| compound | space group | system | method | remark | result |
|---|---|---|---|---|---|
| Sn4Te5SSe2 | - | atomically thin sheet | PBE | - | electronic density of states near the Fermi level (within about 0.4 eV) 0.299 states/eV per atom |
| AlPd5I2 | - | substitutional Te on the I site in a sheet, substituted fraction x = 1/8 | PBEsol | doubtful | electronic density of states near the Fermi level (within about 0.4 eV) 0.440 states/eV per atom |
| tetragonal Zn2Na2AsSb | P4mm, No. 99 | - | PBEsol | doubtful | electronic density of states near the Fermi level (within about 0.4 eV) 0.071 states/eV per atom |
| hexagonal Ir3LaB2 | P6/mmm, No. 191 | - | vdW-DF | - | electronic density of states near the Fermi level (within about 0.4 eV) 0.397 states/eV per atom |
| tetragonal VTiO4 | P-421m, No. 113 | neutral vanadium vacancy, 24-atom host supercell | PBEsol | doubtful | electronic density of states near the Fermi level (within about 0.4 eV) 0.198 states/eV per atom |
| YCo2B2 | I4/mmm | Pd substituting for Co, 1 in 10 | PBEsol | - | electronic density of states near the Fermi level (within about 0.4 eV) 0.381 states/eV per atom |
| rhombohedral AlCu2Co | R-3m, No. 166 | - | PBEsol | - | electronic density of states near the Fermi level (within about 0.4 eV) 0.683 states/eV per atom; spin polarization around the Fermi energy -45.46 %; largest atomic spin magnetic moment 1.642 μ_B |
| trigonal Al2Nb3Ti3C4 | P3m1, No. 156 | substitutional N on the C site (site 2 of 4), 8.33% N doping | PBEsol | - | electronic density of states near the Fermi level (within about 0.4 eV) 0.335 states/eV per atom |
| rhombohedral CSi7 | R3, No. 146 | - | RPBE | - | electronic density of states near the Fermi level (within about 0.4 eV) 0.155 states/eV per atom |
| monoclinic GaInTeSe | P2/m, No. 10 | - | LDA | - | electronic density of states near the Fermi level (within about 0.4 eV) 0.394 states/eV per atom |
| Ta3Nb3C2B4 | P-3m1 | Cl substituting for C, 1 in 6 | PBEsol | - | electronic density of states near the Fermi level (within about 0.4 eV) 0.286 states/eV per atom |
| trigonal Mo3TaS4Se4 | P3m1, No. 156 | neutral Se vacancy (site 1 of 4), 36-atom host supercell | rev-vdW-DF2 | - | electronic density of states near the Fermi level (within about 0.4 eV) 0.242 states/eV per atom |